Computed values

* low-density amorphous structure of InGaZnO₄ at 5.24 grams per cubic centimetre, O atom (bonded to 2 In and 2 Zn; 3.01 Å from the defect) at an O vacancy holding one H (charge -1; as H on metal; the missing O was bonded to 2 In and 1 Ga; nearest metals In at 1.6 Å, In at 2.0 Å, In at 2.9 Å, In at 3.5 Å and Ga at 3.5 Å): LAK on r2SCAN geometries (remark: such values missed their lab check; a learned potential made the glass; metals trap two of the electrons, and in HSE06 such forms are almost never as stable as charge +1) oxygen-17 quadrupolar coupling C_Q 3.53 MHz